| formula | symmetry | case | method | result |
|---|---|---|---|---|
| SnK2As2 | Ibam | -0.8% uniaxial strain parallel to [010] | HSE06 | longest K–X distance (X = first-shell neighbor) 4.151 Å; avg. transverse strain ε_T 0.253 % |
| Hg2PdK2Cl8 | C2/m | biaxial ε_∥ = -1.5%, (100) plane | HSE06 | longest K–X distance (X = first-shell neighbor) 3.979 Å; lattice strain perpendicular to the (100) planes 0.447 % |